| Crystal | System | Theory | Remark | Highest harmonic normal-mode frequency of the guest with all host atoms fixed [cm-1] | 2nd highest guest harmonic frequency in the rigid-sheet approximation [cm-1] | 3rd highest guest harmonic frequency in the rigid-membrane approximation [cm-1] |
|---|---|---|---|---|---|---|
| single N atom with free-standing graphene containing one Stone-Wales defect | at the penetration transition state | r2SCAN+rVV10 | bonds of the sheet break open | 969 | 745 | 499 |
| one H atom on free-standing graphene with a divacancy rebuilt as three pentagons and three heptagons | at its landing site | r2SCAN+rVV10 | - | 2816 | 1158 | 1050 |